First-principles data

At the r²SCAN level, TaSi₅CGe₅ (P3m1) shows a crystal density of 4.854 g/cc, a mean distance to the closest neighbouring atom of 2.283 Å, an a-axis lattice constant of 3.761 Å, a c of 19.45 Å and an average of the 4 shortest interatomic distances from the Ta site of 2.534 Å.

According to r²SCAN, Co6RuNi (Pmm2) has a crystal density of 9.591 g/cc, a mean distance to the closest neighbouring atom of 2.454 Å, an a-axis lattice constant of 2.495 Å, a b-axis length of 8.150 Å, a c of 4.372 Å and an average of the 12 shortest interatomic distances from the Ru site of 2.531 Å.

According to r²SCAN, Hf₅Ni₃ (P4/mmm) has a crystal density of 12.87 g/cc, a mean distance to the closest neighbouring atom of 2.742 Å, an a-axis lattice constant of 3.157 Å, a c of 13.83 Å and an average of the 8 shortest interatomic distances from the Ni site of 2.751 Å.

At the HSE06 level, pyrochlore bismuth tin oxide (Fd3̄m) ((110) in-plane biaxial strain of -2%) shows a crystal density of 8.738 g/cc, a mean distance to the closest neighbouring atom of 2.104 Å, a min. Bi–1NN distance of 2.272 Å, a longest Bi bond length in the first coordination shell of 2.609 Å and a strain perpendicular to the (110) plane of 1.853 %.

According to r²SCAN, RhSiS (P2₁/c) has a crystal density of 5.792 g/cc, a mean distance to the closest neighbouring atom of 2.298 Å, an a-axis lattice constant of 5.787 Å, a b-axis length of 5.865 Å, a c of 5.850 Å and a conventional-cell β of 109.7 degrees.

According to r²SCAN+D3(BJ), Sn₄Se₅S₃ (Pm) has a crystal density of 5.294 g/cc, a mean distance to the closest neighbouring atom of 2.631 Å, an a-axis lattice constant of 6.511 Å, a b-axis length of 3.766 Å, a c of 12.53 Å and a conventional-cell β of 99.61 degrees.

According to r²SCAN, CaScAl₆ (P4/mmm) has a crystal density of 2.809 g/cc, a mean distance to the closest neighbouring atom of 2.920 Å, an a-axis lattice constant of 4.184 Å, a c of 8.340 Å and an average of the 12 shortest interatomic distances from the Al site of 2.955 Å.

According to r²SCAN+D3(BJ), CuGaN₂Se₆ (P3̄1c) has a crystal density of 5.655 g/cc, a mean distance to the closest neighbouring atom of 2.005 Å, an a-axis lattice constant of 5.843 Å, a c of 12.62 Å and an average of the 4 shortest interatomic distances from the N site of 2.083 Å.

At the r²SCAN level, NbCoNi₂Si₅ (Imm2) shows a crystal density of 5.553 g/cc, a mean distance to the closest neighbouring atom of 2.337 Å, an a-axis lattice constant of 3.840 Å, a b-axis length of 3.847 Å, a c of 16.58 Å and an average of the 10 shortest interatomic distances from the Nb site of 2.614 Å.

According to r²SCAN+D3(BJ), W2SSe3 (C2/m) has a crystal density of 8.836 g/cc, a mean distance to the closest neighbouring atom of 2.467 Å, an a-axis lattice constant of 26.49 Å, a b-axis length of 3.266 Å, a c of 5.653 Å and a conventional-cell β of 101.9 degrees.

According to r²SCAN, Rb₂PbCl₄ (C2/m) has a crystal density of 3.806 g/cc, a mean distance to the closest neighbouring atom of 3.015 Å, an a-axis lattice constant of 13.07 Å, a b-axis length of 4.361 Å, a c of 8.847 Å and a conventional-cell β of 115.9 degrees.

According to r²SCAN+rVV10, Zn₂SnC₂ (Imm2) has a crystal density of 5.896 g/cc, a mean distance to the closest neighbouring atom of 2.005 Å, an a-axis lattice constant of 2.725 Å, a b-axis length of 3.504 Å, a c of 32.26 Å and an average first-shell bond length around the Zn site of 2.233 Å.

According to r²SCAN, SrCa3MgIn3 (R3m) (R3m order with 25% unlike pairs) has a crystal density of 3.985 g/cc, a mean distance to the closest neighbouring atom of 3.326 Å, an a-axis lattice constant of 5.534 Å and a c of 54.36 Å.

At the HSE06 level, PbHgZn₂Te₂Se₂ (P1) shows a crystal density of 6.468 g/cc, a mean distance to the closest neighbouring atom of 2.613 Å, an a-axis lattice constant of 6.077 Å, a b-axis length of 6.448 Å, a c of 7.336 Å and an average of the 4 shortest interatomic distances from the Pb site of 3.016 Å.

According to r²SCAN, SrCaAu₂Al₂ (P3̄m1) has a crystal density of 6.720 g/cc, a mean distance to the closest neighbouring atom of 2.853 Å, an a-axis lattice constant of 4.557 Å, a c of 7.907 Å and an average of the 3 shortest interatomic distances from the Al site of 2.631 Å.

At the r²SCAN+D3(BJ) level, C₆H₁₄Cl₄CoAs₂ (P2₁/c) shows a crystal density of 2.302 g/cc, a mean distance to the closest neighbouring atom of 1.363 Å, an a-axis lattice constant of 9.247 Å, a b-axis length of 7.394 Å, a c of 18.43 Å and a conventional-cell β of 91.53 degrees.

According to r²SCAN, TiV₂Mo (Immm) has a crystal density of 6.946 g/cc, a mean distance to the closest neighbouring atom of 2.586 Å, an a-axis lattice constant of 3.086 Å, a b-axis length of 4.402 Å, a c of 8.649 Å and an average of the 8 shortest interatomic distances from the Mo site of 2.620 Å.

At the r²SCAN level, CaGa2Sb (P4/mmm) shows a crystal density of 5.449 g/cc and an average of the 12 shortest interatomic distances from the Ga site of 3.190 Å.

At the GGA-PBEsol level, Co₂PdFe₉ (P4/mmm) shows a crystal density of 8.758 g/cc, a mean distance to the closest neighbouring atom of 2.443 Å, an a-axis lattice constant of 4.012 Å, a c of 8.562 Å and an average of the 12 shortest interatomic distances from the Fe site of 2.580 Å.

At the rVV10 level, C₂H₁₆Ga₉N (P2₁) shows a crystal density of 2.864 g/cc, a mean distance to the closest neighbouring atom of 1.485 Å, an a-axis lattice constant of 6.471 Å, a b-axis length of 11.26 Å, a c of 10.94 Å and a conventional-cell β of 97.46 degrees.

At the r²SCAN level, La₃Pd₂Ge₂ (Immm) shows a crystal density of 7.207 g/cc, a mean distance to the closest neighbouring atom of 2.806 Å, an a-axis lattice constant of 4.311 Å, a b-axis length of 4.497 Å, a c of 18.42 Å and an average of the 3 shortest interatomic distances from the Pd site of 2.614 Å.

At the r²SCAN level, MnGe (manganese monogermanide) (P6/mmm) shows a crystal density of 6.970 g/cc, a mean distance to the closest neighbouring atom of 2.519 Å, an a-axis lattice constant of 5.074 Å, a c of 4.089 Å and an average of the 10 shortest interatomic distances from the Mn site of 2.528 Å.

At the GGA-PBEsol level, CrIrPd6 (P4/mmm) (remark: doubtful) shows a crystal density of 12.81 g/cc, a mean distance to the closest neighbouring atom of 2.712 Å, an a-axis lattice constant of 5.430 Å, a c of 3.881 Å and an average of the 12 shortest interatomic distances from the Ir site of 2.727 Å.

According to r²SCAN, NiGaO₃ (P6₃/mmc) has a crystal density of 5.881 g/cc, a mean distance to the closest neighbouring atom of 1.938 Å, an a-axis lattice constant of 3.138 Å, a c of 11.68 Å and an average of the 6 shortest interatomic distances from the Ni site of 2.022 Å.

At the r²SCAN level, VPdGa (P63/mmc) (remark: not the ground state; doubtful) shows a crystal density of 8.880 g/cc, a mean distance to the closest neighbouring atom of 2.538 Å, an a-axis lattice constant of 4.343 Å, a c of 5.199 Å and an average of the 11 shortest interatomic distances from the Pd site of 2.697 Å.

At the rev-vdW-DF2 level, W3TiS8 (P-6m2) shows a crystal density of 6.519 g/cc, a mean distance to the closest neighbouring atom of 2.418 Å, an a-axis lattice constant of 3.202 Å, a c of 24.55 Å and an average of the 6 shortest interatomic distances from the Ti site of 2.405 Å.

According to HSE06, CdS (cadmium monosulfide) (P3m1) has a crystal density of 4.696 g/cc, a mean distance to the closest neighbouring atom of 2.550 Å, an a-axis lattice constant of 4.165 Å, a c of 34.00 Å and an average of the 4 shortest interatomic distances from the Cd site of 2.551 Å. When CdS (greenockite, P63mc) is measured, the density is 4.819 g/cm³.

At the r²SCAN level, Ti₂TaAlIr₄Pt₈ (Fmm2) shows a crystal density of 18.38 g/cc, a mean distance to the closest neighbouring atom of 2.709 Å, an a-axis lattice constant of 7.737 Å, a b-axis length of 7.842 Å, a c of 15.69 Å and an average of the 12 shortest interatomic distances from the Pt site of 2.767 Å.

According to r²SCAN+rVV10, WSn₃S₂Se₆ (P3m1) has a crystal density of 6.312 g/cc, a mean distance to the closest neighbouring atom of 2.653 Å, an a-axis lattice constant of 3.598 Å, a c of 25.29 Å and an average of the 6 shortest interatomic distances from the Sn site of 2.679 Å.

At the r²SCAN level, Ag₂CuAl₂ (I4/mmm) shows a crystal density of 7.163 g/cc, a mean distance to the closest neighbouring atom of 2.664 Å, an a-axis lattice constant of 3.354 Å, a c of 13.74 Å and an average of the 13 shortest interatomic distances from the Al site of 2.893 Å.

According to GGA-PBEsol, SmIr3B (Pm-3m) (-0.75% biaxial strain in the (001) plane) has a crystal density of 16.60 g/cc, a mean distance to the closest neighbouring atom of 2.267 Å, a min. B–1NN distance of 2.089 Å, a longest B bond length in the first coordination shell of 2.114 Å and a strain perpendicular to the (001) plane of 0.477 %.

At the HSE06 level, Rb₃NbTe₄ (I4̄3m) shows a crystal density of 4.038 g/cc, a mean distance to the closest neighbouring atom of 2.999 Å, an a-axis lattice constant of 8.909 Å and an average of the 4 shortest interatomic distances from the Nb site of 2.616 Å.